tetragonal Ba₃Ir₄Sn₁₆ (I4/mmm, No. 139)
functional: r2SCAN
plasma frequency: 2.66 eV
rms Fermi velocity ⟨v_F²⟩^(1/2): 3.81 ×10⁵ m/s
resistivity–mean free path product (ρλ): 29.0 ×10⁻¹⁶ Ω m²
minimum plasma frequency: 2.58 eV
maximum plasma frequency: 2.80 eV
electrical resistivity times electron mean free path (ρ·λ) for transport along the best axis: 25.3 ×10⁻¹⁶ Ω m²

TiNbFeCo (F-43m)
functional: r2SCAN
plasma frequency: 3.82 eV
rms Fermi velocity ⟨v_F²⟩^(1/2): 3.28 ×10⁵ m/s
resistivity–mean free path product (ρλ): 12.2 ×10⁻¹⁶ Ω m²
spin polarization of the current: 11 %

hexagonal SrRh₆P₄ (P6̄m2, No. 187)
functional: r2SCAN
plasma frequency: 3.01 eV
rms Fermi velocity ⟨v_F²⟩^(1/2): 3.25 ×10⁵ m/s
resistivity–mean free path product (ρλ): 18.7 ×10⁻¹⁶ Ω m²
minimum plasma frequency: 2.97 eV
maximum plasma frequency: 3.08 eV
electrical resistivity times electron mean free path (ρ·λ) for transport along the best axis: 17.4 ×10⁻¹⁶ Ω m²

tetragonal V₂Al₃ (P4/m, No. 83)
functional: r2SCAN
plasma frequency: 3.49 eV
rms Fermi velocity ⟨v_F²⟩^(1/2): 3.15 ×10⁵ m/s
resistivity–mean free path product (ρλ): 13.9 ×10⁻¹⁶ Ω m²
minimum plasma frequency: 3.23 eV
maximum plasma frequency: 3.96 eV
electrical resistivity times electron mean free path (ρ·λ) for transport along the best axis: 10.6 ×10⁻¹⁶ Ω m²

Lu5Sn3 (P63/mcm)
functional: r2SCAN
plasma frequency: 1.96 eV
rms Fermi velocity ⟨v_F²⟩^(1/2): 2.69 ×10⁵ m/s
resistivity–mean free path product (ρλ): 39.1 ×10⁻¹⁶ Ω m²
minimum plasma frequency: 1.89 eV
maximum plasma frequency: 2.09 eV
electrical resistivity times electron mean free path (ρ·λ) for transport along the best axis: 31.9 ×10⁻¹⁶ Ω m²

orthorhombic Ti₂Mo₃Si₃ (Ibam, No. 72)
functional: r2SCAN
plasma frequency: 2.31 eV
rms Fermi velocity ⟨v_F²⟩^(1/2): 2.29 ×10⁵ m/s
resistivity–mean free path product (ρλ): 23.3 ×10⁻¹⁶ Ω m²
minimum plasma frequency: 2.13 eV
maximum plasma frequency: 2.47 eV
electrical resistivity times electron mean free path (ρ·λ) for transport along the best axis: 19.5 ×10⁻¹⁶ Ω m²

tetragonal Mn₂FeZn (P4mm, No. 99)
functional: r2SCAN
plasma frequency: 3.21 eV
rms Fermi velocity ⟨v_F²⟩^(1/2): 3.39 ×10⁵ m/s
resistivity–mean free path product (ρλ): 18.9 ×10⁻¹⁶ Ω m²
minimum plasma frequency: 2.38 eV
maximum plasma frequency: 3.56 eV
electrical resistivity times electron mean free path (ρ·λ) for transport along the best axis: 14.9 ×10⁻¹⁶ Ω m²

cubic AgRh₂S₄ (Fd3̄m, No. 227)
functional: r2SCAN
plasma frequency: 1.86 eV
rms Fermi velocity ⟨v_F²⟩^(1/2): 1.64 ×10⁵ m/s
resistivity–mean free path product (ρλ): 25.3 ×10⁻¹⁶ Ω m²

cubic BaLaIn₄ (F4̄3m, No. 216)
functional: r2SCAN
plasma frequency: 3.81 eV
rms Fermi velocity ⟨v_F²⟩^(1/2): 5.84 ×10⁵ m/s
resistivity–mean free path product (ρλ): 20.8 ×10⁻¹⁶ Ω m²

tetragonal Ca₅Ir₂Bi (I4/mcm, No. 140)
functional: r2SCAN
plasma frequency: 2.26 eV
rms Fermi velocity ⟨v_F²⟩^(1/2): 3.54 ×10⁵ m/s
resistivity–mean free path product (ρλ): 36.7 ×10⁻¹⁶ Ω m²
minimum plasma frequency: 1.93 eV
maximum plasma frequency: 2.40 eV
electrical resistivity times electron mean free path (ρ·λ) for transport along the best axis: 31.4 ×10⁻¹⁶ Ω m²

tetragonal YZrPd₂ (P4/mmm, No. 123)
functional: r2SCAN
plasma frequency: 5.02 eV
rms Fermi velocity ⟨v_F²⟩^(1/2): 4.60 ×10⁵ m/s
resistivity–mean free path product (ρλ): 9.67 ×10⁻¹⁶ Ω m²
minimum plasma frequency: 4.25 eV
maximum plasma frequency: 5.36 eV
electrical resistivity times electron mean free path (ρ·λ) for transport along the best axis: 8.92 ×10⁻¹⁶ Ω m²

monoclinic LaY₂Ni₄In₂ (C2/m, No. 12)
functional: r2SCAN
plasma frequency: 3.00 eV
rms Fermi velocity ⟨v_F²⟩^(1/2): 3.10 ×10⁵ m/s
resistivity–mean free path product (ρλ): 19.1 ×10⁻¹⁶ Ω m²
minimum plasma frequency: 2.27 eV
maximum plasma frequency: 3.90 eV
electrical resistivity times electron mean free path (ρ·λ) for transport along the best axis: 12.7 ×10⁻¹⁶ Ω m²

Cs6AuH4 (Cmcm)
functional: r²SCAN+rVV10
plasma frequency: 1.57 eV
rms Fermi velocity ⟨v_F²⟩^(1/2): 2.92 ×10⁵ m/s
resistivity–mean free path product (ρλ): 60.4 ×10⁻¹⁶ Ω m²
minimum plasma frequency: 0.96 eV
maximum plasma frequency: 2.28 eV
electrical resistivity times electron mean free path (ρ·λ) for transport along the best axis: 29.8 ×10⁻¹⁶ Ω m²

monoclinic Sr₄RhBr₃ (P2/c, No. 13)
functional: r²SCAN+rVV10
plasma frequency: 0.73 eV
rms Fermi velocity ⟨v_F²⟩^(1/2): 1.97 ×10⁵ m/s
resistivity–mean free path product (ρλ): 196 ×10⁻¹⁶ Ω m²
minimum plasma frequency: 0.55 eV
maximum plasma frequency: 0.95 eV
electrical resistivity times electron mean free path (ρ·λ) for transport along the best axis: 129 ×10⁻¹⁶ Ω m²

monoclinic NiPd₂Se₆ (C2/m, No. 12)
functional: r²SCAN+rVV10
plasma frequency: 2.31 eV
rms Fermi velocity ⟨v_F²⟩^(1/2): 3.97 ×10⁵ m/s
resistivity–mean free path product (ρλ): 37.8 ×10⁻¹⁶ Ω m²
minimum plasma frequency: 2.14 eV
maximum plasma frequency: 2.45 eV
electrical resistivity times electron mean free path (ρ·λ) for transport along the best axis: 34.7 ×10⁻¹⁶ Ω m²

tetragonal ScInSn₂ (P4/mmm, No. 123)
functional: r2SCAN
plasma frequency: 6.71 eV
rms Fermi velocity ⟨v_F²⟩^(1/2): 9.63 ×10⁵ m/s
resistivity–mean free path product (ρλ): 11.2 ×10⁻¹⁶ Ω m²
minimum plasma frequency: 6.68 eV
maximum plasma frequency: 6.73 eV
electrical resistivity times electron mean free path (ρ·λ) for transport along the best axis: 11.0 ×10⁻¹⁶ Ω m²

trigonal LaScPd₂Sn₂ (P3̄m1, No. 164)
functional: r2SCAN
plasma frequency: 3.87 eV
rms Fermi velocity ⟨v_F²⟩^(1/2): 6.08 ×10⁵ m/s
resistivity–mean free path product (ρλ): 20.5 ×10⁻¹⁶ Ω m²
minimum plasma frequency: 3.62 eV
maximum plasma frequency: 3.99 eV
electrical resistivity times electron mean free path (ρ·λ) for transport along the best axis: 19.9 ×10⁻¹⁶ Ω m²

MgZn2-type DyMg₂
functional: r2SCAN
plasma frequency: 3.25 eV
rms Fermi velocity ⟨v_F²⟩^(1/2): 3.39 ×10⁵ m/s
resistivity–mean free path product (ρλ): 16.6 ×10⁻¹⁶ Ω m²
minimum plasma frequency: 3.04 eV
maximum plasma frequency: 3.35 eV
electrical resistivity times electron mean free path (ρ·λ) for transport along the best axis: 15.8 ×10⁻¹⁶ Ω m²

MgIn19 (P4/mmm)
functional: r2SCAN
plasma frequency: 8.06 eV
rms Fermi velocity ⟨v_F²⟩^(1/2): 12.4 ×10⁵ m/s
resistivity–mean free path product (ρλ): 10.0 ×10⁻¹⁶ Ω m²
minimum plasma frequency: 7.54 eV
maximum plasma frequency: 8.30 eV
electrical resistivity times electron mean free path (ρ·λ) for transport along the best axis: 9.50 ×10⁻¹⁶ Ω m²

ErMg (Pm-3m)
functional: r2SCAN
plasma frequency: 4.49 eV
rms Fermi velocity ⟨v_F²⟩^(1/2): 4.26 ×10⁵ m/s
resistivity–mean free path product (ρλ): 11.3 ×10⁻¹⁶ Ω m²

tetragonal CaZn₄Ge₃ (P4/mmm, No. 123)
functional: r2SCAN
plasma frequency: 3.10 eV
rms Fermi velocity ⟨v_F²⟩^(1/2): 6.43 ×10⁵ m/s
resistivity–mean free path product (ρλ): 35.7 ×10⁻¹⁶ Ω m²
minimum plasma frequency: 2.83 eV
maximum plasma frequency: 3.23 eV
electrical resistivity times electron mean free path (ρ·λ) for transport along the best axis: 35.1 ×10⁻¹⁶ Ω m²

orthorhombic CsRh₂O₄ (Pmmn, No. 59)
functional: r2SCAN
plasma frequency: 1.66 eV
rms Fermi velocity ⟨v_F²⟩^(1/2): 1.82 ×10⁵ m/s
resistivity–mean free path product (ρλ): 37.1 ×10⁻¹⁶ Ω m²
minimum plasma frequency: 0.16 eV
maximum plasma frequency: 2.07 eV
electrical resistivity times electron mean free path (ρ·λ) for transport along the best axis: 24.9 ×10⁻¹⁶ Ω m²

orthorhombic PdAu (Pmma, No. 51)
functional: r2SCAN
plasma frequency: 5.49 eV
rms Fermi velocity ⟨v_F²⟩^(1/2): 5.68 ×10⁵ m/s
resistivity–mean free path product (ρλ): 11.8 ×10⁻¹⁶ Ω m²
minimum plasma frequency: 4.96 eV
maximum plasma frequency: 6.27 eV
electrical resistivity times electron mean free path (ρ·λ) for transport along the best axis: 8.15 ×10⁻¹⁶ Ω m²

tetragonal LaRhAgGa₂ (P4/nmm, No. 129)
functional: r2SCAN
plasma frequency: 4.37 eV
rms Fermi velocity ⟨v_F²⟩^(1/2): 5.36 ×10⁵ m/s
resistivity–mean free path product (ρλ): 15.6 ×10⁻¹⁶ Ω m²
minimum plasma frequency: 3.81 eV
maximum plasma frequency: 4.62 eV
electrical resistivity times electron mean free path (ρ·λ) for transport along the best axis: 14.3 ×10⁻¹⁶ Ω m²